Computed values

We ran HISS on a Si dangling bond (backed by two Si and one Ge, a centre of the Pb family) near the interface of SiO2 on fully strained Si0.75Ge0.25(001) (a∥ = a_Si) (0.9 Å into the Si0.75Ge0.25 from interface 1, total charge 0, reaction: Si-F + H2O → Si-OH + HF) (remark: one path at one site in one model; the reactants have a lower arrangement; not checked against measurements) and found that its reactant-state energy measured from the neutral passivated site and a gas-phase H2O molecule at infinite separation is 0.16 eV.